DFT results

| compound | case | theory | remark | result |
|---|---|---|---|---|
| bare C54-TiSi2(001) | reaction Hf(MeCp)2Me2 → Hf(MeCp)2Me* + Me* (Hf(MeCp)2Me2 = dimethylbis(methylcyclopentadienyl)hafnium), 1.57 nm² cell | rev-vdW-DF2//r²SCAN+rVV10 | r2SCAN+rVV10 missed its lab check on barriers; includes a rearrangement of the surface; its electronic state is in doubt; the saddle may be that of another motion; the slab has a lower form | surface reaction barrier starting from the adsorbed state 0.36 eV |
| amorphous WO3 with 4.1 OH per nm² (a model of tungsten's native oxide) | reaction C2H3O2* + H2 → AcOH + H* at a full inhibitor layer of acetic acid (bound by AcOH + OH* → C2H3O2* + H2O; 3.4 per nm²), 1.46 nm² cell | optB88-vdW//r²SCAN+rVV10 | r2SCAN+rVV10 missed its lab check on layers' densities and losses; from a constrained structure, not a true saddle; one patch of a glass that a learned potential made; the reference surface relaxed to a lower form | surface reaction barrier starting from the adsorbed state 1.19 eV; transition-state energy relative to the separated reactants 1.03 eV |